Calculated properties

TmTa2Pt15Sn2 (I4/mmm) | r2SCAN | shear elastic modulus: 87 GPa | E: 232 GPa
Mg5In2 (Ibam) | r2SCAN+rVV10 | shear elastic modulus: 22 GPa | E: 56 GPa
Ba35GdSnGe15O4 (Pm) | r2SCAN | calculated bandgap energy: 0.00 eV
Sr3La4O3 (I4/mmm) | r2SCAN+rVV10 | calculated bandgap energy: 0.00 eV
InRe7Te8Se8Cl32 (P1) | HSE06+D3 | calculated bandgap energy: 1.65 eV
Cu21W11Se4S40 (C2) | r2SCAN | ρ: 4.77 g/cm^3 | E_coh per atom: 4.44 eV per atom | DOS(EF): 0.174 per eV per atom
LiMgGaO3 (Cmc2_1) | r2SCAN+rVV10 | ρ: 3.76 g/cm^3 | signed distance to the hull of all other phases (positive above): 75 meV atom⁻¹ | E_coh per atom: 4.92 eV per atom
Sc3B4Br (P-6m2) | r2SCAN | K0: 134 GPa
Zn16MoSi15N32 (P1) | r2SCANh | formation enthalpy: -0.93 eV per atom
Ru3Ir (R-3m) | r2SCAN | shear elastic modulus: 209 GPa | E: 524 GPa
Sr2CaZn2 (I4/mmm) | r2SCAN | ρ: 3.59 g/cm^3 | signed distance to the hull of all other phases (positive above): 32 meV atom⁻¹ | E_coh per atom: 1.88 eV per atom | DOS(EF): 0.71 per eV per atom
Li2Ni2Al3 (I4/mmm) | r2SCAN | formation enthalpy: -0.44 eV per atom